When RbSmCdCl6 (P-31c) is calculated with r2SCAN+rVV10, the mean electron mass is 1.20 electron masses.